First-principles data

With r2SCAN ΔSCF on r2SCAN+rVV10 geometries, we obtain for a surface O atom (bonded to Hf, and to Si of the adsorbate; accepting an H bond from O; level with the adsorbate-free surface's top heavy atom) beside the adsorbed product of the step O-H* + Si2Cl6 → O-Si(SiCl3)Cl2* + HCl (SiCl3 = trichlorosilyl) on hydroxylated (-111) surface of monoclinic HfO2 with 2.3 terminal and 2.3 bridging OH groups per nm² (surface coverage 0.76 nm⁻²) (remark: its lab check passed, but had no case like this; the product may have lower forms) a BE(O 1s) relative to E_vac of the surface prior to adsorption (single-line experimental calibration) of 535.22 eV, a ΔEB(O 1s) relative to the substrate line of 0.02 eV, an initial-state term of ΔEB(O 1s) relative to the substrate line of -0.38 eV and an O 1s XPS shift due to final-state effects, measured from the substrate's own peak of 0.40 eV. Calculations on a surface O atom (bonded to H, and to C of the adsorbate; donating an H bond to O; 1.1 Å below the adsorbate-free surface's top heavy atom) beside reacted HCHO (turned into CH3O2 (with OH from the slab, on Al)) on OH-terminated amorphous Al2O3 (7.2 OH nm⁻²) (surface coverage 0.90 nm⁻²) with PBEsol ΔSCF on r2SCAN+rVV10 geometries (remark: one small patch, and a learned potential made the glass; the surface is metastable, as it has a lower form; other products may be lower) yield a BE(O 1s) relative to E_vac of the surface prior to adsorption (single-line experimental calibration) of 537.65 eV and a ΔEB(O 1s) relative to the substrate line of 1.61 eV. With PBEsol ΔSCF on r2SCAN+rVV10 geometries, we obtain for an O atom (in C4H12NOSi; bonded to H and Si; accepting an H bond from O, donating an H bond to O) of the adsorbed product of the step O-SiH2(NEt2)* + N2O → O-SiH(NEt2)(OH)* + N2 (earlier: SiH2(NEt2)2 binds at O-H and loses NEt2 as HNEt2) on SiO2(101) (α-cristobalite, single SiOH: 4.9 nm⁻²) (surface coverage 0.61 nm⁻²) (remark: its lab check passed, but had no case like this; the product may have lower forms) a BE(O 1s) relative to E_vac of the surface prior to adsorption (single-line experimental calibration) of 538.20 eV and a ΔEB(O 1s) relative to the substrate line of 0.26 eV.